First-principles data

formula; symmetry; case; theory; remark; result
trigonal WMoS3Te; P3m1; under +2.25% shear between [1-100] and [0001]; PBE0@PBE; -; theoretical minimum direct band gap 2.470 eV
rhombohedral CoCuAl2; R3m; -; MACE-MPA-0 (machine-learned potential); -; V/N 13.3 Å3/atom
Eu2STe; P4/mmm; -; PET-OMat-S (machine-learned potential); -; enthalpy of formation -1.84 eV/atom
triclinic H12CuGeN2O6; P-1; using the H12CuSnN2O6 cell parameters; rev-vdW-DF2; doubtful; average electron effective mass 3.68 m0